DFT results

MACE-MPA-0 (machine-learned potential) run on Sr3Cd2O5 in Immm, orthorhombic finished: lowest optical phonon at the zone centre (negative if imaginary) = -110.9 cm⁻¹
evGW@r2SCAN run on RbLiSiF6 in P312 finished: theoretical smallest direct gap = 12.88 eV